Simulation summary

Y2Pt2Bi (space group P4/mbm), (100) surface, 15.8 Å film
functional: AM05
remark: doubtful
average DOS within approximately ±0.2 eV of the Fermi level: 0.429 states/eV per atom

intermetallic RhPdZnGa (110) surface (space group P4mm, #99), slab thickness = 10.7 Å
functional: DFT-HSE06
average DOS within approximately ±0.2 eV of the Fermi level: 0.267 states/eV per atom

Mg4Ir2GeSi (space group P-6m2), (11-20) surface, 6.3 Å film
functional: DFT-r2SCAN
remark: doubtful
average DOS within approximately ±0.2 eV of the Fermi level: 0.476 states/eV per atom

intermetallic Rh4Al (110) surface (space group I4/m, #87), slab thickness = 12.6 Å
functional: EV93
average DOS within approximately ±0.2 eV of the Fermi level: 1.225 states/eV per atom

intermetallic Pd3Ni (space group P63/mmc, #194)
functional: DFT-r2SCAN
remark: doubtful: the cells may be in different spin or electronic states, so their differences needn't come from the stated change
average DOS within approximately ±0.2 eV of the Fermi level: 1.486 states/eV per atom
spin polarisation near the Fermi level: -80.85 %

Eu2O2S (10-11) surface (space group P-3m1, #164), slab thickness = 11.9 Å
functional: DFT (LDA)
average DOS within approximately ±0.2 eV of the Fermi level: 1.760 states/eV per atom
spin polarisation near the Fermi level: 99.98 %
maximum site-projected spin moment: 6.213 μ_B

TcCs2Br4I2 (space group I4/mmm, #139)
functional: MS-PBEl
average DOS within approximately ±0.2 eV of the Fermi level: 1.497 states/eV per atom

Sc6IrSb2 (scandium iridium antimonide) (space group P-62m, #189)
functional: r2SCAN+SOC
average DOS within approximately ±0.2 eV of the Fermi level: 1.103 states/eV per atom